Calculated properties

[GAM] Sr4PtAu (#2): electronic density of states near the Fermi level (within about 0.4 eV) = 0.728 states/eV per atom